[OFR2] rhombohedral RbYbSe2 (R-3m), biaxial ε_∥ = -1%, (0001) plane (remark: 4f levels left out): calculated electronic band gap = 1.99 eV
[HISS] cubic Nb7Co (Im-3m): calculated electronic band gap = 0.00 eV